Within ωB97X-D3(BJ), gaseous MgH(NHMe)⁻ (doublet, anion of: hydrido(methylamido)magnesium) is found to have a zero-point vibrational energy (ZPVE) of 1.541 eV, a harmonic frequency of the softest vibrational mode of 134 cm-1 and a highest harmonic frequency of 3573 cm-1.

Within ωB97X-D3(BJ), gaseous SiH(vinyl) (name: hydrido(vinyl)silicon) is found to have a zero-point vibrational energy (ZPVE) of 1.335 eV, a harmonic frequency of the softest vibrational mode of 117 cm-1 and a highest harmonic frequency of 3213 cm-1.

gaseous Fe(OH)2 (name: dihydroxoiron) was studied in ωB97X-D3(BJ), where its zero-point vibrational energy (ZPVE) equals 0.665 eV, its harmonic frequency of the softest vibrational mode equals 135 cm-1 and its highest harmonic frequency equals 3969 cm-1.

gaseous SO(OH) (name: hydroxooxosulfur) was studied in ωB97X-D3(BJ), where its zero-point vibrational energy (ZPVE) equals 0.461 eV.

gaseous Pt(PF3)3 (name: tris(trifluorophosphine)platinum) was studied in ωB97X-D3(BJ), where its zero-point vibrational energy (ZPVE) equals 0.868 eV.

gaseous AsCl2(OEt)⁻ (doublet, anion of: dichloro(ethoxy)arsine) was studied in ωB97X-D3(BJ), where its zero-point vibrational energy (ZPVE) equals 1.966 eV.

Within ωB97X-D3(BJ), gaseous Ga(MeCp)Me⁺ (singlet, cation of: methyl(methylcyclopentadienyl)gallium) is found to have a zero-point vibrational energy (ZPVE) of 4.073 eV.

Within ωB97X-D3(BJ), gaseous CrS2⁺ (quartet, rearranged, cation of: chromium disulfide) is found to have a zero-point vibrational energy (ZPVE) of 0.083 eV.